{"compound": "tetragonal FeIn2Se4 (iron indium selenide)", "space_group": "I-4", "system": "copper atom occupying an iron lattice site (Cu(Fe)), substituted fraction x = 1/5", "method": "DFT-r2SCAN", "substitution energy E_sub [eV]": 0.17}